Calculated properties

a mean-field microkinetic model on optB88-vdW//rev-vdW-DF2 (worse than guessing on published processes) predicts that thermal NiAl ALD on Al-terminated NiAl(100) with the amidinate precursor Ni(Me-amd)2 followed in turn by the co-reactants AlCl3 and H2 (doses: 10 Pa for 2 s then 100 Pa for 10 s then 100 Pa for 10 s, with 5 s purges, Me-amd: N,N'-dimethylacetamidinate) (remark: this model missed its lab check; growth from the precursor alone may be false; the precursor already loosens a ligand as it lands; the model has no sink for the precursor's carbon, so any that stays limits growth; unlimited, CVD-like growth from an endless supply of gas, off the film's composition, with solid C favoured) has a net Al growth per cycle at 100 °C of 0.00 atoms/nm², a net Ni growth per cycle at 100 °C of 7.2 atoms/nm², a net Al growth per cycle at 300 °C of 0.48 atoms/nm² and a net Ni growth per cycle at 300 °C of 1200 atoms/nm².
a mean-field microkinetic model on optB88-vdW//rev-vdW-DF2 (worse than guessing on published processes) predicts that Ni$_2$Al$_3$ thermal ALD (Ni(CH$_2$CHCH$_2$)$_2$/purge/Al(CH$_3$CH(CH$_2$)CH$_3$)3/purge) on Al-terminated Ni$_2$Al$_3$(10$\bar{1}$1) (doses: 10 Pa for 2 s then 100 Pa for 10 s, with 5 s purges) (remark: this model missed its lab check; growth from the precursor alone may be false; the precursor already loosens a ligand as it lands; the model has no sink for the precursor's carbon, so any that stays limits growth; no growth of Ni2Al3, with solid C favoured; that may be false, as this functional puts deposition too far uphill; the co-reactant alone keeps depositing its own metal; a gap in growth may be false, as a full layer can jam in the model) has a net Al growth per cycle at 400 °C of 0.00 atoms/nm² and a net Ni growth per cycle at 400 °C of 0.00 atoms/nm².